Calculated properties

[rev-vdW-DF2] α-cristobalite SiO₂(101) surface with 4.9 single silanol groups per nm², band of the symmetric C-H stretch of CH3 bonded to Si (3 modes per cell) at the reacting site before the step O-SiMe3* + WF6 → O-WF5* + SiMe3F (earlier: SiMe3(NMe2) binds at O-H and loses NMe2 as HNMe2), 1.6 nm² cell (remark: such values missed their lab check in r2SCAN+rVV10): intensity-weighted mean harmonic frequency = 2931 cm⁻¹